Calculated properties

When BiSbOSe2 (Cmc2_1) (cell parameters taken from BiSbOS2) is calculated with HSE06, the calculated minimum direct band gap is 1.410 eV.
When TaPt3 (I4/mmm) is calculated with HSE06, the calculated bandgap is 0.0 eV.